Computed values

As2Te3, 2D sheet, in-plane strain: +2.4%, biaxial
functional: GLLB-SC
electron effective mass: 0.12 m_e

CsLuTi2O6 in Amm2, at 1.5 GPa
functional: r2SCAN
electron effective mass: 1.71 m_e